Calculated properties

* gas-phase reaction Si(CH3)3(OCH3) + SiH3NHSiH3 → Si(CH3)3(N(SiH3)2) + CH3OH, second reactant: a molecular model of an imide bridge; surface modeled: silicon nitride: transition-state theory with Eckart tunneling on ωB97M-V//ωB97X-D3(BJ) (remark: not checked against measurements) log₁₀ of the second-order rate constant (cm³ molecule⁻¹ s⁻¹) in the infinite-pressure limit at 100 °C -38.8, log₁₀ of the second-order rate constant (cm³ molecule⁻¹ s⁻¹) in the infinite-pressure limit at 200 °C -34.0, log₁₀ of the second-order rate constant (cm³ molecule⁻¹ s⁻¹) in the infinite-pressure limit at 300 °C -30.9, log₁₀ of the second-order rate constant (cm³ molecule⁻¹ s⁻¹) in the infinite-pressure limit at 400 °C -28.6
* uncovered Ru(0001) substrate, one impact of a neutral 25 eV H atom, impact along the surface normal, target point offset 0.1 Å from the highest Ru, initial lateral distances 0.10 Å to top Ru and 1.48 Å to subsurface Ru (2.0 Å deep), substrate temperature 0 K, depths referenced to the highest host atom, positive inward: r2SCAN molecular dynamics (remark: the pseudopotentials make the closest collision's repulsion too high; one trajectory, not a mean; leaves out the loss to the electrons, which may be larger) rise in potential energy 5.3 fs into the simulation -2.23 eV, rise in potential energy 6.2 fs into the simulation -0.91 eV, rise in potential energy 46.3 fs into the simulation 0.66 eV
* a-SiO₂ slab with 4.1 surface OH per nm², reaction O-H* + MoF6 → O-MoF5* + HF at a full inhibitor layer of butylphosphonic acid (bound by BuPO3H2 + OH* → PC4H10O3* + H2O; 3.4 per nm²), 1.45 nm² supercell, gas pressure 10 Pa: transition-state theory on HSE06-D3(BJ)//r2SCAN+rVV10 (remark: not checked against measurements; one patch of a glass that a learned potential made; the slab has a lower form; with estimated vibrations) log10 of the net turnover frequency in s⁻¹ at 250 °C, neglecting competing reactions -21.6, log10 of the net turnover frequency in s⁻¹ at 400 °C, neglecting competing reactions -16.6, log10 of the net turnover frequency in s⁻¹ at 550 °C, neglecting competing reactions -13.4
* amorphous Al2O3 with 7.2 OH per nm², reaction O-H* + IiPr → O* and (IiPr·H)* (IiPr = 1,3-diisopropylimidazol-2-ylidene), 2.22 nm² cell: rev-vdW-DF2//r2SCAN+rVV10 (remark: not checked against measurements; one patch of a glass that a learned potential made; the path is probably at a poor site; the slab has a lower form) reaction energy before product desorption, relative to the separated reactants -1.76 eV